B1WC gives ZrRuFeSi (space group F4̄3m, No. 216) a computed band gap of 1.5 eV. OFR2 gives KLiVF₆ (space group P312, No. 149) a computed band gap of 0.4 eV. HSE06 gives Ge₂Te₃ (space group P1, No. 1) (fixed Sn₂Te₃ cell) a computed band gap of 0.8 eV. PBE0 predicts that wurtzite ZnS (space group P63mc) has a computed band gap of 4.0 eV. Experimentally, it has a band gap of 3.91 eV (2H, 2 K, gap at Gamma). DD-r2SCANH gives CsTlF₂ (space group Amm2, No. 38) a computed band gap of 5.9 eV. HISS predicts that AgGaS2 (space group R-3m) (+2.25% shear strain between [11-20] and [1-100]) has a computed band gap of 2.0 eV. Experiment gives unstrained AgGaS2 (I-42d) a band gap of 2.6 eV. HSE12 predicts that Rh₂Pt₄In₇Sn (space group Pm, No. 6) has a computed band gap of 0.0 eV. WC+SOC gives Pd₂Cu₃Au₃ (space group P2/m, No. 10) a computed band gap of 0.0 eV. r2SCAN+rVV10 gives Sr₂Ca₂Bi₂Se (space group I4/mmm, No. 139) a computed band gap of 0.9 eV. HSE06 predicts that BaCdBiF (space group P4/nmm, No. 129) has a computed band gap of 0.8 eV. r²SCAN predicts that Ga₆AlAsSb₆ (space group R3m, No. 160) has a computed band gap of 0.0 eV. HSE06 predicts that Co₂NiIn₂ (space group R3m, No. 160) has a computed band gap of 0.0 eV. OFR2 gives LaCoSi₂ (space group Cmcm, No. 63) a computed band gap of 0.0 eV. HSE06 gives SnSi₄ (space group I4̄m2, No. 119) ((001)-plane biaxial strain: +2%, cell clamped out of plane) a computed band gap of 0.8 eV. MS2 predicts that InSbS₂ (space group C2/m, No. 12) has a computed band gap of 0.6 eV. evGW@r2SCAN predicts that ScB₆As₇ (space group R3, No. 146) (fixed AlB₆As₇ cell) has a computed band gap of 1.9 eV. BEEF-vdW predicts that NiAl₄ (space group P3₁21, No. 152) has a computed band gap of 0.0 eV. r²SCAN gives Sc₈Cd₃Ag (space group C2/m, No. 12) (under +2.25% shear between [010] and [100]) a computed band gap of 0.0 eV. HSE06 predicts that NbV4Co (space group F-43m) has a computed band gap of 0.0 eV. HSE06 predicts that CuAlSiTe4 (space group I-4) (-2% biaxial strain in the (001) plane) has a computed band gap of 1.7 eV. HSE06 predicts that Y₂PbC (space group P6₃/mmc, No. 194) (fixed Y₂SnC cell) has a computed band gap of 0.0 eV. GGA-PBEsol gives La₈Pd₂Se₂S₃O (space group C2/m, No. 12) a computed band gap of 0.0 eV. HSE06 predicts that LiAgB₂S₄ (space group I4̄, No. 82) (under +3.38% shear between [110] and [001]) has a computed band gap of 3.0 eV. LDA gives C₈H₄I₂O₂ (space group C2/c, No. 15) a computed band gap of 3.2 eV. evGW0@r2SCAN gives RbKP₆ (space group I422, No. 97) a computed band gap of 2.3 eV. GW (G₀W₀@r2SCAN) gives Al₂PAs (space group R3m, No. 160) (ε_biax = -0.8% in the (101̄0) plane) a computed band gap of 2.2 eV. DD-RSH-CAM gives C3H9ClSi (space group P21/m) (at 1.5 GPa) a computed band gap of 9.8 eV. vdW-DF2 gives Hg₂CdSTe₂ (space group I4̄m2, No. 119) a computed band gap of 0.0 eV. HSEsol gives SnGeSi6 (space group C2) (I-4 order) a computed band gap of 0.9 eV. N12-SX predicts that TlPbBr₃ (space group Pnma, No. 62) has a computed band gap of 3.3 eV. TASK gives AgCu2VSe4 (space group P-42m) a computed band gap of 1.0 eV. HSE06 predicts that LiIrNiGa (space group F-43m) has a computed band gap of 0.0 eV.